W2SSe2Te (P3m1), P3m1 order with 17% unlike pairs
functional: r2SCAN+D3(BJ)
remark: doubtful: a label or description may not fit the structure that was computed
energy difference ΔE with respect to the P3m1 arrangement having 22% dissimilar-atom pairs: -1.938 meV atom⁻¹

ordered Al1.5In0.5NAs (P3m1, no. 156), P3m1 order with 6% unlike pairs
functional: CHGNet 0.3.0 (machine-learned potential)
remark: doubtful: it relaxed to a cell whose proportions differ from the given one's by over 8%
energy difference ΔE with respect to the P3m1 arrangement having 22% dissimilar-atom pairs: -25.52 meV atom⁻¹